Simulation summary

| Formula | System | Theory | Remark | Result |
|---|---|---|---|---|
| amorphous InGaZnO4 | O atom (bonded to 1 In, 1 Ga and 1 Zn; 3.58 Å from the defect) at interstitial H (charge -1; as a hydroxyl; nearest metals Ga at 2.3 Å, In at 2.8 Å, In at 2.9 Å, In at 3.2 Å and In at 3.3 Å) | r2SCAN meta-GGA | such values missed their lab check; a learned potential made the glass; it may ionize in a larger cell; metals trap two of the electrons, and in HSE06 such forms are almost never as stable as charge +1 | quadrupole coupling C_Q of ¹⁷O 5.00 MHz; field-gradient asymmetry η 0.32 |
| non-crystalline In–Ga–Zn oxide with [In]:[Ga]:[Zn] = 2:1:1 | O atom (bonded to 2 Ga and 1 Zn; 3.78 Å from the defect) at interstitial H (charge -1; as a hydroxyl; nearest metals Zn at 2.4 Å, Zn at 2.5 Å, In at 2.6 Å, In at 2.8 Å and In at 3.0 Å) | LAK on r2SCAN geometries | such values missed their lab check; a learned potential made the glass; metals trap two of the electrons, and in HSE06 such forms are almost never as stable as charge +1 | quadrupole coupling C_Q of ¹⁷O 3.64 MHz |
| non-crystalline In–Ga–Zn oxide with [In]:[Ga]:[Zn] = 1:1:2 | O atom (bonded to 1 In, 1 Ga and 1 Zn; 3.35 Å from the defect) at an O vacancy holding two H (charge +2; as one H on metal and a hydroxyl; the missing O was bonded to 1 In and 3 Zn; nearest metals Zn at 2.0 Å, Zn at 2.0 Å, In at 2.1 Å, Zn at 2.4 Å and Zn at 3.6 Å) | HSE06 on r2SCAN geometries | such values missed their lab check; a learned potential made the glass | quadrupole coupling C_Q of ¹⁷O 5.68 MHz |
| amorphous In-Ga-Zn oxide (In:Ga:Zn = 2:3:1) | O atom (bonded to 3 In; 3.90 Å from the defect) at interstitial H (charge -1; as H on metal; nearest metals In at 1.8 Å, Ga at 1.8 Å, Zn at 2.8 Å, Ga at 3.0 Å and In at 3.1 Å) | r2SCAN meta-GGA | such values missed their lab check; a learned potential made the glass; usually not the lowest form at this charge | quadrupole coupling C_Q of ¹⁷O 5.36 MHz; field-gradient asymmetry η 0.83 |
| amorphous In-Ga-Zn oxide (In:Ga:Zn = 3:1:1) | O atom (bonded to 2 In and 2 Zn at 1.92 to 2.18 Å), defect-free, quenched sample 4 | r2SCAN meta-GGA | such values missed their lab check; a learned potential made the glass | quadrupole coupling C_Q of ¹⁷O 2.58 MHz; field-gradient asymmetry η 0.39 |
| non-crystalline In–Ga–Zn oxide with [In]:[Ga]:[Zn] = 1:2:1 | O atom (bonded to 1 In and 2 Ga at 1.84 to 2.08 Å), quenched, defect-free, sample ID 3 | r2SCAN meta-GGA | such values missed their lab check; a learned potential made the glass | quadrupole coupling C_Q of ¹⁷O 6.64 MHz; field-gradient asymmetry η 0.12 |
| amorphous In-Zn oxide (In:Zn = 1:3) | O atom (bonded to 2 In and 2 Zn; 3.42 Å from the defect) at an O vacancy (charge +2; the missing O was bonded to 2 In and 1 Zn; nearest metals In at 2.3 Å, Zn at 2.3 Å, In at 2.7 Å, Zn at 2.8 Å and Zn at 2.9 Å) | HSE06 on r2SCAN geometries | such values missed their lab check; a learned potential made the glass | quadrupole coupling C_Q of ¹⁷O 3.63 MHz |
| a-InGaO (In:Ga = 1:1) | O atom (bonded to 2 In and 1 Ga; 2.86 Å from the defect) at an O vacancy holding one H (charge +1; as H on metal; the missing O was bonded to 1 In and 2 Ga; nearest metals Ga at 1.7 Å, In at 2.2 Å, Ga at 2.8 Å, In at 3.4 Å and Ga at 3.6 Å) | r2SCAN meta-GGA | such values missed their lab check; a learned potential made the glass; includes a lasting rearrangement of the glass | quadrupole coupling C_Q of ¹⁷O 5.40 MHz; field-gradient asymmetry η 0.24 |
| non-crystalline In–Ga–Zn oxide with [In]:[Ga]:[Zn] = 4:1:1 | O atom (bonded to 4 In; 2.65 Å from the defect) at an O vacancy holding one H (charge -1; as H on metal; the missing O was bonded to 4 In; nearest metals Ga at 1.7 Å, In at 1.7 Å, In at 1.8 Å, In at 3.2 Å and Zn at 3.6 Å) | HSE06 on r2SCAN geometries | such values missed their lab check; a learned potential made the glass; it may ionize in a larger cell; metals trap two of the electrons, and in HSE06 such forms are almost never as stable as charge +1 | quadrupole coupling C_Q of ¹⁷O -1.76 MHz |
| amorphous In-Ga-Zn oxide (In:Ga:Zn = 3:1:2) | O atom (bonded to 3 In and 1 Ga; 2.82 Å from the defect) at an O vacancy holding two H (charge +2; as one H on metal and a hydroxyl; the missing O was bonded to 2 In, 1 Ga and 1 Zn; nearest metals In at 2.0 Å, In at 2.2 Å, Ga at 2.2 Å, Zn at 2.9 Å and Ga at 3.4 Å) | HSE06 on r2SCAN geometries | such values missed their lab check; a learned potential made the glass | quadrupole coupling C_Q of ¹⁷O -2.72 MHz |
| non-crystalline In–Ga–Zn oxide with [In]:[Ga]:[Zn] = 5:1:6 | O atom (neighbours In at 2.14 Å (which has 5 O), In at 2.14 Å (5 O), In at 2.20 Å (5 O), Zn at 2.33 Å (4 O); 2.58 Å from the defect) at an O vacancy holding two H (charge 0; as two H on metals; the missing O was bonded to 3 In; nearest metals In at 2.0 Å, In at 2.4 Å, In at 2.5 Å, In at 2.6 Å and In at 3.1 Å) | r2SCAN meta-GGA | such values missed their lab check; a learned potential made the glass; includes a lasting rearrangement of the glass | quadrupole coupling C_Q of ¹⁷O -2.28 MHz; field-gradient asymmetry η 0.28 |
| amorphous In-Ga-Zn oxide (In:Ga:Zn = 4:2:3) | O atom (bonded to 2 In and 2 Zn; 3.30 Å from the defect) at an O vacancy (charge +2; the missing O was bonded to 2 In and 2 Zn; nearest metals Zn at 2.3 Å, In at 2.5 Å, Zn at 2.6 Å, In at 3.1 Å and In at 3.3 Å) | HSE06 on r2SCAN geometries | such values missed their lab check; a learned potential made the glass | quadrupole coupling C_Q of ¹⁷O -1.32 MHz |
| non-crystalline In–Ga–Zn oxide with [In]:[Ga]:[Zn] = 1:3:2 | O atom (bonded to 3 Ga at 1.84 to 1.94 Å), quenched, defect-free, sample ID 3 | HSE06 on r2SCAN geometries | such values missed their lab check; a learned potential made the glass | quadrupole coupling C_Q of ¹⁷O 4.60 MHz |
| am-Ga2O3 | O atom (bonded to 3 Ga at 1.86 to 1.96 Å) (the higher in coupling of 2 such), quenched, defect-free, sample ID 3 | HSE06 on r2SCAN geometries | such values missed their lab check; a learned potential made the glass | quadrupole coupling C_Q of ¹⁷O 5.78 MHz |
| non-crystalline In–Ga–Zn oxide with [In]:[Ga]:[Zn] = 3:2:1 | O atom (bonded to 1 In, 1 Ga and 1 Zn at 1.81 to 2.07 Å), quenched, defect-free, sample ID 2 | HSE06 on r2SCAN geometries | such values missed their lab check; a learned potential made the glass | quadrupole coupling C_Q of ¹⁷O 4.08 MHz |
| a-InZnO (In:Zn = 1:5) | O atom (bonded to 1 In and 3 Zn at 1.98 to 2.11 Å), quenched, defect-free, sample ID 2 | HSE06 on r2SCAN geometries | such values missed their lab check; a learned potential made the glass | quadrupole coupling C_Q of ¹⁷O -2.69 MHz |
| amorphous Ga-Zn oxide (Ga:Zn = 1:2) | O atom (bonded to 2 Ga; 3.91 Å from the defect) at interstitial H (charge +1; as a hydroxyl; nearest metals Ga at 2.4 Å, Zn at 2.5 Å, Zn at 2.5 Å, Zn at 2.6 Å and Zn at 2.8 Å) | r2SCAN meta-GGA | such values missed their lab check; a learned potential made the glass; includes a lasting rearrangement of the glass; the sign means little, as η is near 1 | quadrupole coupling C_Q of ¹⁷O 4.51 MHz; field-gradient asymmetry η 0.99 |
| a-GaZnO (Ga:Zn = 2:1) | O atom (bonded to 2 Ga and 2 Zn at 1.87 to 2.15 Å), quenched, defect-free, sample ID 1 | HSE06 on r2SCAN geometries | such values missed their lab check; a learned potential made the glass | quadrupole coupling C_Q of ¹⁷O 2.14 MHz |